When the etch step *OH + *OH → *O + H2O(g) (H2O forming from OH and a neighbouring OH; once the site has reacted with 2 HF) on bare rutile SnO2(110) (1.29 nm² cell) is calculated with RPBE//r²SCAN+rVV10 (remark: not checked against measurements; a better way to the gas may need less; sensitive to the slab's thickness), the E_des of the gaseous product is 1.33 eV.

We ran rev-vdW-DF2//r²SCAN+rVV10 on the etch step (*NH)(*O)SiF2 + HF(g) + H2O(g) → (*NH)SiF3 + *OH + H2O(g) (HF breaking the Si-O back bond, with H2O as the proton's relay; once the site has reacted with 1 HF) on amorphous Si2N2O with 1.7 NH2, 3.4 OH and 3.4 NH per nm² (at the Si that starts bonded to F at 1.58, F at 1.60, O at 1.62 and N at 1.68 Å, whose 1.62 Å bond breaks, 1.18 nm² cell) (remark: not checked against measurements; a better way to the gas may need less; its edge-sharing tetrahedra may be unusually reactive; one patch of a glass that a learned potential made; one site of one small amorphous model; the surface is metastable, as it has a lower form) and found that its E_des of the gaseous product is 0.46 eV.

When the etch step (*O)2SiF2 + HF(g) + NH3(g) → (*O)SiF3 + *OH + NH3(g) (HF breaking the Si-O back bond, with NH3 as the proton's relay; once the site has reacted with 1 HF) on hydroxylated α-quartz SiO2(10-10) with 7.6 vicinal silanols nm⁻² (computational cell spanning 1.31 nm² in the surface plane) is calculated with RPBE//r²SCAN+rVV10 (remark: not checked against measurements; a better way to the gas may need less), the E_des of the gaseous product is 0.12 eV.

When the etch step (*N)2(*NH)SiH + HF(g) + NH3(g) → (*N)(*NH)SiHF + *NH + NH3(g) (HF breaking the Si-N back bond (to *N), with NH3 as the proton's relay) on β-Si3N4(0001) with 6.0 Si-H and 6.0 NH per nm² (1.50 nm² cell) is calculated with HSE06-D3(BJ)//r²SCAN+rVV10 with a ωB97M-V cluster correction (remark: not checked against measurements; a better way to the gas may need less), the E_des of the gaseous product is 0.31 eV.

When the reaction Ga(CH3)3(g) + NH2* → NH(Ga(CH3)2)* + CH4(g) (exchange with a surface group; the two bonds swap partners) at a surface Al atom on otherwise clean AlN(10-10) (a neighbouring N bears H, 1.23 nm² cell) is calculated with rev-vdW-DF2//r²SCAN+rVV10 (remark: not checked against measurements; includes a rearrangement after desorption; other bonds change too; the reference surface relaxed to a lower form; the surface rearranged as it relaxed), the ΔE_des of the gaseous product is -0.46 eV.

When the etch step (*Si)SiF3 + Br(g) → *Si• + SiBrF3(g) (Br• breaking the last Si-Si back bond; once the site has reacted with 2 F2) on Si(110) with every top Si atom bearing a single F (simulation cell with a 1.25 nm² cross-section parallel to the surface) is calculated with rev-vdW-DF2//r²SCAN+rVV10 (remark: not checked against measurements), the energy change on desorption of the gaseous product is 0.23 eV.

When the ligand transfer F* + CH3COOH → CH3COO* + HF, which hands CH3COO to a top Hf atom (originally bonded to 5 F and 3 O) on fluorinated (-111) facet of m-HfO2 carrying 18.3 F per square nanometre (simulation cell with a 1.31 nm² cross-section parallel to the surface) is calculated with ωB97M-V//r²SCAN+rVV10 (remark: not checked against measurements; includes a rearrangement after desorption; other bonds change too; the ligand ends on another atom; the starting site has a lower form; the surface is metastable, as it has a lower form), the energy change on desorption of the gaseous product is -0.05 eV.

We ran RPBE//r²SCAN+rVV10 on the etch step *NH2 + *NH → *N + NH3(g) (NH3 forming from NH2 and a neighbouring NH; once the site has reacted with 3 HBr) on adsorbate-free GaN(10-10) (computational cell spanning 0.99 nm² in the surface plane) (remark: not checked against measurements; a better way to the gas may need less; includes a rearrangement after desorption) and found that its E_des of the gaseous product is 0.38 eV.

We ran rev-vdW-DF2//r²SCAN+rVV10 on the etch step *SH + *SH → *S + H2S(g) (H2S forming from SH and a neighbouring SH; once the site has reacted with 2 HF) on clean zincblende ZnS(110) (simulation cell with a 1.22 nm² cross-section parallel to the surface) (remark: not checked against measurements) and found that its energy change on desorption of the gaseous product is 0.67 eV.

We ran rev-vdW-DF2//r²SCAN+rVV10 on the etch step *TaBr + *Br → TaBr2(g) (the Ta is an adatom, and takes Br from the terrace) on Ta(110) with its terrace covered by 3.3 Br per nm² (simulation cell with a 1.23 nm² cross-section parallel to the surface) (remark: not checked against measurements; the open-shell product is less sure) and found that its energy change on desorption of the gaseous product is 5.44 eV and its ΔE_des of the volatile product from its most stable adsorbed configuration located is 5.79 eV.

We ran RPBE//r²SCAN+rVV10 on the etch step *Mg + *OH + HCl(g) → *Mg-Cl + H2O(g) (HCl turning OH into H2O; once the site has reacted with 1 HCl) on adsorbate-free MgO(100) (computational cell spanning 1.41 nm² in the surface plane) (remark: not checked against measurements; includes a rearrangement after desorption; the product is barely a minimum) and found that its E_des of the gaseous product is -0.17 eV.

We ran RPBE//r²SCAN+rVV10 on the etch step (*Ge)GeCl3 + Cl(g) → *Ge• + GeCl4(g) (Cl• breaking the last Ge-Ge back bond) on Ge(111) with every top Ge atom bearing a single H (simulation cell with a 1.25 nm² cross-section parallel to the surface) (remark: not checked against measurements; its electronic state is in doubt) and found that its energy change on desorption of the gaseous product is -0.18 eV.